At the optPBE-vdW level, Y₂V₂O₇(110) surface [C2/m] (16.0 Å slab) (remark: doubtful: it includes the strain energy of another functional's geometry) shows a γ_surf of 1.05 J m-2.
At the GGA-PBEsol level, Sc4Cu4Al4In3Sn [Immm] shows a K0 of 92 GPa.
According to GGA-PBEsol, Mg substituting for Mn (site 1 of 2) in BiInMn2O6 [R3] (1 in 8) has a M_tot per cell of 27 μB and a largest atomic spin magnetic moment of 3.493 μB.
At the PBEsol+U level, U3O8 [P-31m] shows a largest atomic spin magnetic moment of 1.267 μB.
At the PET-MAD-S 1.6 (machine-learned potential) level, Hf₂PdS₆ [P-1] shows a cell volume per atom of 21.8 Å3/atom.
According to PET-OMat-S (machine-learned potential), HfPd₅Cu₂ [I4/mmm] has a ΔHf of -0.51 eV atom⁻¹.
According to DFT-LDA, the (110) surface of MgSc3Ni2 [P4/mmm] (6.7 Å film) has an E_vac − EF of 3.59 eV.
At the r²SCAN level, a Pb atom occupying an In lattice site in Ag₅In [P-62m] (sublattice concentration 1/6) shows a cell parameter a of 5.097 angstrom, a c-axis lattice parameter of 4.836 angstrom, an average bond length at the dopant site (12 nearest neighbors) of 2.997 angstrom and a relative change in volume per atom of 1.040 %.
At the vdW-DF3-opt1 level, a slab cut parallel to the (010) plane of La₂AgSi (with a thickness of about 9 Å, orientation given in the ordered crystal's own axes) shows an E_vac − EF of 3.14 eV.
At the PET-OMat-S (machine-learned potential) level, a neutral Ta vacancy (next to 4 Mo and 4 Ta) in Ta₃Mo₅ [R3m] (tantalum-rich, 32 atoms/cell) shows a formation enthalpy of 3.28 eV.
According to GGA-PBEsol, Eu₂O₂S(10-11) surface [P-3m1] (8.9 Å slab) has a D(E) averaged from about 0.2 eV below to about 0.2 eV above EF of 1.588 states/eV per atom, a spin polarization P close to the Fermi level of 99.99 % and a largest atomic spin magnetic moment of 6.151 μB.
At the GGA-PBEsol level, Ca₃Zn₃Cd [Imm2] shows an isotropic aggregate VP of 3.811 km/s, a polycrystalline shear wave velocity of 2.046 km/s and a Debye temperature derived from elastic moduli of 234.4 K.
According to GGA-PBEsol, Zr₄AuGaN₂(11-20) surface [P-6m2] (6.5 Å slab) has an E_vac − EF of 3.16 eV.
At the PET-OMAD-S (machine-learned potential) level, an Au atom occupying a Zn lattice site (site 2 of 2) in CdHg₃Zn₂S₆ [P3m1] (sublattice concentration 1/6) shows a ΔE_sub of 2.23 eV.
According to GGA-PBEsol, Fe3Pd2Ni2 [P-1] has a magnetic moment per atom of 1.45 μB/atom.
According to r²SCAN+D3(BJ)-ATM, BaH₂TeO₂F₄ [Pmn2₁] (remark: doubtful) has a directional harmonic mean hole mass ⟨1/mh*⟩⁻¹ of 6.950 m0.
At the GGA-PBEsol level, a neutral Zn vacancy (8-fold site) in Sr₂Zn₆Sn₃ [P31m] (33-atom supercell, referenced to the pure elements) shows a formation enthalpy of 0.66 eV.
At the HSE level, a (001) film of Mg3PdIn (about 9 Å thick (on the ordered crystal's own axes)) shows a calculated band gap Eg of 0.00 eV.
According to vdW-DF-C09, Br substituting for S in Ag3SF2 [C2/m] (1 in 5) has a D(E) averaged from about 0.4 eV below to about 0.4 eV above EF of 0.295 states/eV per atom.
According to GGA-PBEsol, a neutral O vacancy in Cs₂OsO₂F₄ [C2/m] (36-atom supercell, referenced to the pure elements) has a formation enthalpy of 3.65 eV.
At the r²SCAN+D3(BJ) level, HfTaV₂S₈ [P2/m] shows a mean interlayer distance of 5.756 angstrom.
At the GGA-PBEsol level, an In atom occupying a Mg lattice site in Ca₂MgZn₄Ge₃ [P-4m2] (sublattice concentration 1/4) shows a ΔE_sub of 0.18 eV.
At the r²SCAN level, a slab cut parallel to the (101) plane of TaAl₆ (~8 Å thick ({771} of the parent cubic lattice), outermost Al replaced by Cu) shows an E_vac − EF of 4.21 eV.
At the r²SCAN level, Zr₃SiGe₂ [C2/c] shows an avg. distance from Si to its 9 NNs of 2.754 angstrom and an avg. distance from Ge to its 9 NNs of 2.772 angstrom.